Simulation summary

| Formula | Case | Method | Remark | pre-reaction complex (PRC) formation energy from the free gas molecule and the empty glass host [eV] |
|---|---|---|---|---|
| a-Si4O5N2 | reaction Si-N + HCl → Si-Cl + H-N of one molecule with one Si-N bond, single site selected for low ETS, d(Si–N) = 1.75 Å, attacked Si bonded to 2 O + 2 N, leaving N to 3 Si, ∠Si–N–Si = 115° and 129° from this bond | PBE0-D3(BJ) on r²SCAN+rVV10 geometries | not checked against measurements; a learned potential made the glass | -0.46 |
| a-GeO2 | reaction Ge-O + HBr → Ge-Br + H-O of one molecule with one Ge-O bond, attack at the Ge of one GeO4 unit, 1.75 Å bond taken as typical, leaving O shared by 2 Ge with a bridging angle of 135° | PBE0-D3(BJ) on r²SCAN+rVV10 geometries | not checked against measurements; a learned potential made the glass | -0.46 |
| amorphous Zr2Al2O7 | reaction Zr-O + H2 → Zr-H + H-O of one molecule with one Zr-O bond, at one 2.23 Å bond picked for a low transition state, with the attacked Zr bonded to 7 O, and the leaving O to 3 Zr at angles of 87° and 146° to the bond | r²SCAN+rVV10 | not checked against measurements; a learned potential made the glass; other bonds change too; the search is unsure in glasses with a metal | 0.62 |
| amorphous SiOCN with 11% H (modelled as Si40O40N18C10H14) | reaction Si-N + CH3OH → Si-OCH3 + H-N of one molecule with one Si-N bond, at one 1.78 Å bond picked as typical, with the attacked Si bonded to 1 O, 2 N and 1 C, and the leaving N to 3 Si at angles of 109° and 126° to the bond | PBE0-D3(BJ) on r²SCAN+rVV10 geometries | not checked against measurements; the glass is a bond-switching model | -0.17 |